Simulation summary

Q: What does r2SCAN meta-GGA give for SrCu₂In₃ intermetallic in P6/mmm, #191?
A: The intraband plasma frequency is 5.82 eV, the root mean square (RMS) electron velocity on the Fermi surface is 9.77 ×10⁵ m/s, the ρ_0 × λ is 14.8 ×10⁻¹⁶ Ω m², the lowest free-carrier plasma energy is 5.80 eV, the maximum plasma frequency is 5.88 eV and the resistivity–mean free path product along the best axis is 14.4 ×10⁻¹⁶ Ω m².

Task: estimate the r2SCAN meta-GGA result for palladium silver selenide (Pd₃AgSe) in Pa3̄, #205.
Answer: bulk elastic modulus 125 GPa

Q: What does r2SCAN meta-GGA give for Ba3AlGe3 in Imm2?
A: The ρλ along the worst axis is 287 ×10⁻¹⁶ Ω m².

Q: What does HSE06 hybrid DFT give for C₁₂H₁₀N₂O in Pc, #7?
A: The computed E_g^dir is 3.56 eV and the computed fundamental gap including spin–orbit effects is 3.56 eV.

Q: What does r2SCAN meta-GGA give for LaHfPd₂ intermetallic in P4/mmm, #123?
A: The mean Bader charge on lanthanum atoms is 1.19 e, the mean Bader charge on hafnium atoms is 1.71 e and the mean Bader charge on palladium atoms is -1.45 e.

Task: estimate the r2SCAN+U result for AgNi2CoF8 in Cmmm.
Answer: slope of E_g versus pressure 7.0 meV/GPa, computed derivative of the band gap with respect to ln V -0.79 eV, computed hydrostatic deformation potential of the lowest direct gap (dE/d ln V) -0.79 eV, logarithmic volume derivative of the magnetic moment 0.07 and bulk modulus 114 GPa

Task: estimate the r2SCAN+rVV10 result for YCu2Sb2O4S2 in I4/mmm.
Answer: E_form -1.6 eV/atom

Q: What does r2SCAN meta-GGA give for Cr2Rh5Ir in Amm2?
A: The highest spin moment in any atom-centred sphere is 2.49 μB.